| compound | system | method | remark | formation energy in charge state +1 [eV] |
|---|---|---|---|---|
| H interstitial in amorphous In-Ga-Zn-O (In:Ga:Zn = 2:2:1) | mean across 4 OH sites, each with 2 In and 1 Zn next to its O, Fermi level at the bottom of the conduction band, with respect to ½H2 | HSE | a learned potential made the glass; not checked against measurements | -0.93 |